First-principles data

ωB97M-V/C-PCM//B3LYP-D4 gives the aqueous oxidation of the Ga-As bond of Ga(OH)2(H2O)-AsH2 (a cluster model of GaAs) by Br2 (3 further explicit waters, etchant at 1 mol/L, multistep oxidation) (remark: this method missed its lab check; includes the metal's uptake of water; the metal may hold too few waters) a Gibbs energy of the first intermediate relative to the separated reactants (with the bond whole and no new group other than water on the metal after the oxidant has split, 25 °C) of -122.3 kJ/mol.

PBE0-D3(BJ)/SMD//B3LYP-D4 gives H2SO4-promoted Si–N hydrolysis of the silicon nitride model cluster SiF3-NHSiH3 in water (3 extra explicit H2O, [preassociated etchant] = 1 M, associative mechanism) (remark: this method missed its lab check) a Gibbs energy of the first intermediate relative to the separated reactants (adduct, 25 °C) of 37.8 kJ/mol, a Gibbs energy of the second transition state relative to the separated reactants (H transfer, 25 °C) of 35.9 kJ/mol, a Gibbs energy of the second intermediate relative to the separated reactants (adduct, 25 °C) of -4.1 kJ/mol, a Gibbs energy of the third transition state relative to the separated reactants (Si-O forms and H transfer, 25 °C) of 20.6 kJ/mol and a Gibbs energy of the third intermediate relative to the separated reactants (adduct, 25 °C) of -14.3 kJ/mol.

LC-ωPBE-D3(BJ)/SMD//B3LYP-D4 gives the reaction of HF2⁻ with SiF3-CH2F in water that breaks the Si-C bond (cluster model of an as-made or post-plasma low-k film) (extra explicit waters: 3, etchant: 1 M, mechanism: associative) (remark: this method missed its lab check) a Gibbs energy of the first intermediate relative to the separated reactants (adduct, 25 °C) of -22.4 kJ/mol, a Gibbs energy of the second transition state relative to the separated reactants (Si-F forms and H transfer, 25 °C) of 6.5 kJ/mol, a Gibbs energy of the second intermediate relative to the separated reactants (adduct, 25 °C) of -6.7 kJ/mol, a Gibbs energy of the third transition state relative to the separated reactants (Si-C breaks and 2 H transfers, 25 °C) of 79.2 kJ/mol and a Gibbs energy of the product complex relative to the separated reactants (25 °C) of -148.4 kJ/mol.

LC-ωPBE-D3(BJ)/SMD//B3LYP-D4 gives the aqueous cleavage of the Si-O bond of Si(OSiH3)2F-OSiH3 (a cluster model of SiO2) by acid hydrolysis with H3O⁺ (3 further explicit waters, etchant at 1 mol/L, associative path) (remark: this method missed its lab check; probably too high, as the hydronium must stay beside the bond) a Gibbs energy of the first intermediate relative to the separated reactants (adduct, 25 °C) of 75.5 kJ/mol, a Gibbs energy of the second transition state relative to the separated reactants (2 H transfers, 25 °C) of 86.9 kJ/mol, a Gibbs energy of the second intermediate relative to the separated reactants (adduct, 25 °C) of 80.9 kJ/mol and a Gibbs energy of the third intermediate relative to the separated reactants (adduct, 25 °C) of 80.9 kJ/mol.